1. NaLuP2S6 in P-1, (101) surface, ending in S over S and S, from the bulk band edges: HSE06 ionization energy 6.65 eV